HSE06 on r2SCAN+rVV10 geometries run on polar orthorhombic (Pca21) Hf0.5Zr0.5O2 with Er on 6.25% of the cation sites and compensating vacancies on 1.56% of the O sites, +2% biaxially strained (001) film, disorder represented by a single Hf15Zr15Er2O63 SQS, concerted polarization flip along the tetragonal pathway (remark: the tetragonal structure is no minimum here, so the path may pass by others; 4f levels left out) finished: calculated band-gap energy (at the transition state) = 5.34 eV
HSE06 on r2SCAN+rVV10 geometries run on polar Pca2₁ phase of HfO2 with 6.25 cat.% Y and 6.25 cat.% V, fully relaxed Hf28Y2V2O64 supercell, one special quasi-random structure (remark: not checked against measurements) finished: calculated band-gap energy (counting any defect levels) = 3.11 eV
HSE06 on r2SCAN+rVV10 geometries run on Si/C co-substituted zinc-blende Al0.75Sc0.25N with cation-site Si and anion-site C fractions of 8.33% and 8.33% respectively, fully relaxed Al32Sc12Si4C4N44 supercell, one special quasi-random structure (remark: this method missed its lab check) finished: calculated band-gap energy (counting any defect levels) = 3.01 eV
HSE06 on r2SCAN+rVV10 geometries run on layered hexagonal (held flat) ZnS with Cd on 8.33% of the cation sites, stress-free, one quasi-random Zn44Cd4S48 cell (remark: this method missed its lab check) finished: calculated band-gap energy (counting any defect levels) = 2.57 eV
HSE06 on r2SCAN+rVV10 geometries run on bilayer of PtSSe (Se-Pt-S from the bottom) on PtSSe (S-Pt-Se from the bottom) in AbC BcA stacking, registry given bottom first, anions in caps (remark: not checked against measurements) finished: calculated band-gap energy = 1.81 eV
HSE06 on r2SCAN+rVV10 geometries run on polar orthorhombic (Pca21) ZrO2 with Sc on 12.5% of the cation sites and compensating vacancies on 3.12% of the O sites, (001) growth plane, -2% biaxial strain, disorder represented by a single quasi-random Zr28Sc4O62 supercell (remark: not checked against measurements; the polar phase is strongly distorted) finished: calculated band-gap energy (counting any defect levels) = 5.27 eV
HSE06 on r2SCAN+rVV10 geometries run on zinc-blende Zn0.67Mg0.33O doped with 8.33% Li on the cation sublattice and compensated by 4.17% vacancies on the O sublattice, fully relaxed Zn28Mg16Li4O46 supercell, one special quasi-random structure (remark: this method missed its lab check) finished: calculated band-gap energy (counting any defect levels) = 3.03 eV
HSE06 on r2SCAN+rVV10 geometries run on w-Zn0.67Mg0.33O with 2.08% Si and 2.08% compensating vacancies on the cation sublattice, unstressed, one Zn30Mg16SiO48 SQS, uniform polarity inversion across the flat-layer hexagonal state finished: calculated band-gap energy (at the transition state) = 2.97 eV
r²SCAN run on Na-Y co-doped h-BN-like ZnO (4.17% Na, 4.17% Y of cation sites), constrained to be planar, fully relaxed Zn44Na2Y2O48 supercell, one special quasi-random structure (remark: the same calculation in HSE06 missed its lab check) finished: calculated band-gap energy (counting any defect levels) = 1.47 eV
HSE06 on r2SCAN+rVV10 geometries run on N-substituted m-phase HfO2 (P21/c) with an anion-site N fraction of 3.12% and a compensating O-vacancy fraction of 1.56%, epitaxially constrained to the polar phase's 0% biaxially strained (001) plane, in its own most stable orientation, Hf32O61N2 cell (remark: not checked against measurements) finished: calculated band-gap energy (counting any defect levels) = 4.97 eV
HSE06 on r2SCAN+rVV10 geometries run on polar orthorhombic (Pca21) Hf0.5Zr0.5O2 with Be on 3.12% of the cation sites and compensating vacancies on 1.56% of the O sites, (111)-oriented film at 0% biaxial strain, single Zr16Hf15BeO63 special quasirandom structure, lowest unconstrained polarization-switching path found for 32 formula units finished: calculated band-gap energy (at the transition state) = 5.53 eV
HSE06 on r2SCAN+rVV10 geometries run on polar orthorhombic (Pca21) ZrO2 with Al on 3.12% of the cation sites and H on 1.56% of the anion sites, stress-free, one quasi-random Zr31AlO63H cell, lowest unconstrained path found for polarization reversal in 32 formula units finished: calculated band-gap energy (at the transition state) = 5.54 eV
LDA run on monoclinic ZrO2 (P21/c) alloyed with Ca and Mo at 6.25% and 6.25% of the metal sites, respectively, fully relaxed Zr28Ca2Mo2O64 supercell, one special quasi-random structure (remark: not checked against measurements) finished: calculated band-gap energy (counting any defect levels) = 1.91 eV
LDA run on perovskite-type BaZrO3 in which zinc replaces 1 of the barium atoms in 8 formula units, cell and ions fully relaxed at 0 GPa, P1 (remark: not checked against measurements) finished: calculated band-gap energy = 3.40 eV
r²SCAN run on tetragonal (P42/nmc) HfO2:Ho with Ho at a cation-site fraction of 12.5% and compensating V_O at an O-site fraction of 3.12%, fully relaxed Hf28Ho4O62 supercell, one special quasi-random structure (remark: not checked against measurements; the tetragonal cell is distorted, and is tetragonal only on average; 4f levels left out) finished: calculated band-gap energy (counting any defect levels) = 4.86 eV
PBEsol run on P21/c HfO2 with N and H substituting for 1.56% and 1.56% of the anions respectively, unstrained Hf32O62NH supercell (remark: not checked against measurements) finished: calculated band-gap energy (counting any defect levels) = 3.83 eV
PBEsol run on superlattice of alternating (110) layers of perovskite BaTiO3 and BaSnO3, 2 and 2 cation planes in turn, stress-free, space group Pma2 (remark: not checked against measurements) finished: calculated band-gap energy = 2.25 eV
r²SCAN run on polar Pca2₁ phase of ZrO2 with 3.12 cat.% Ba and 3.12 cat.% W, fully relaxed Zr30BaWO64 supercell, one special quasi-random structure (remark: not checked against measurements) finished: calculated band-gap energy (counting any defect levels) = 2.83 eV
r2SCAN+rVV10 run on polar orthorhombic (Pca21) ZrO2 with La on 3.12% of the cation sites and V on 3.12% of the cation sites, stress-free, one quasi-random Zr30LaVO64 cell (remark: not checked against measurements) finished: calculated band-gap energy (counting any defect levels) = 2.06 eV
HSE06 on r2SCAN+rVV10 geometries run on Sc/P co-doped tetragonal Hf0.5Zr0.5O2 (P42/nmc) with 6.25% Sc and 6.25% P on the cation sites, fully relaxed Hf14Zr14Sc2P2O64 supercell, one special quasi-random structure (remark: not checked against measurements; the tetragonal cell is distorted, and is tetragonal only on average) finished: calculated band-gap energy (counting any defect levels) = 5.85 eV
HSE06 on r2SCAN+rVV10 geometries run on tetragonal (P42/nmc) HfO2 with Al on 6.25% of the cation sites, Gd on 6.25% of the cation sites and compensating vacancies on 3.12% of the O sites, stress-free, one quasi-random Hf28Al2Gd2O62 cell (remark: not checked against measurements; the tetragonal cell is distorted, and is tetragonal only on average; 4f levels left out) finished: calculated band-gap energy (counting any defect levels) = 5.92 eV
HSE06 on r2SCAN+rVV10 geometries run on rock salt Zn0.67Mg0.33O with Se on 2.08% of the anion sites, fully relaxed Zn32Mg16O47Se supercell, one special quasi-random structure (remark: this method missed its lab check) finished: calculated band-gap energy (counting any defect levels) = 3.04 eV
LDA run on Ba/W co-doped tetragonal HfO2 (P42/nmc) with 3.12% Ba and 3.12% W on the cation sites, fully relaxed Hf30BaWO64 supercell, one special quasi-random structure (remark: not checked against measurements; the tetragonal cell is distorted, and is tetragonal only on average) finished: calculated band-gap energy (counting any defect levels) = 2.88 eV
HSE06 on r2SCAN+rVV10 geometries run on monolayer NbOFCl of NbOI2 type, F-top and Cl-bottom, structural relaxation initialized in a polar state (remark: not checked against measurements; another form is lower than the polar one) finished: calculated band-gap energy = 1.59 eV
HSE06 on r2SCAN+rVV10 geometries run on polar Pca2₁ phase of HfO2 with 6.25 cat.% Sc and 6.25 cat.% V, zero stress, one Hf28Sc2V2O64 SQS supercell, coherent switching path through the t-phase (remark: the tetragonal structure is distorted) finished: calculated band-gap energy (at the transition state) = 3.55 eV
HSE06 on r2SCAN+rVV10 geometries run on wurtzite-type ZnO with beryllium substituted on 25% of the cation sites, (0001)-oriented film at +1% biaxial strain, single Zn36Be12O48 special quasirandom structure, lowest unconstrained polarization-switching path found for 48 formula units finished: calculated band-gap energy (at the transition state) = 3.39 eV
PBEsol run on Zn0.67Mg0.33O:Li (rock salt, 4.17 cation% Li, 2.08% of O sites vacant for charge compensation), fully relaxed Zn30Mg16Li2O47 supercell, one special quasi-random structure (remark: the same calculation in HSE06 missed its lab check) finished: calculated band-gap energy (counting any defect levels) = 1.27 eV
DD-PBE0 on r2SCAN+rVV10 geometries run on perovskite-type SrTiO3 in which calcium replaces 4 of the strontium atoms in 8 formula units, pseudomorphic (111) film on SrRuO3, one SQS supercell, P1 symmetry (remark: not checked against measurements) finished: calculated band-gap energy = 3.60 eV
r2SCAN+rVV10 run on Bi-doped rutile TiO2 with 1 Bi replacing Ti and 1 interstitial H per 16 formula units, lowest-energy configuration found, zero stress, space group P1 (remark: not checked against measurements; the rutile cell can't hold a distortion that may lower it) finished: calculated band-gap energy = 1.63 eV
PBEsol run on sphalerite-type Zn0.67Mg0.33O with Ca occupying 8.33% of the cation sublattice, fully relaxed Zn28Mg16Ca4O48 supercell, one special quasi-random structure (remark: the same calculation in HSE06 missed its lab check) finished: calculated band-gap energy (counting any defect levels) = 1.60 eV
HSE06 on r2SCAN+rVV10 geometries run on layered hexagonal Al0.67Sc0.33N doped with 16.7 cat% Y, held flat, wz (0001) in-plane lattice, ε_∥ = 0%, 1 SQS, Al24Sc16Y8N48 (remark: this method missed its lab check) finished: calculated band-gap energy (counting any defect levels) = 2.04 eV
HSE06 on r2SCAN+rVV10 geometries run on polar o-phase HfO2 (Pca21, No. 29) with Se at an anion-site fraction of 3.12%, stress-free Hf32O62Se2 supercell, uniform ferroelectric switching through the tetragonal phase (remark: the tetragonal structure is distorted) finished: calculated band-gap energy (at the transition state) = 3.18 eV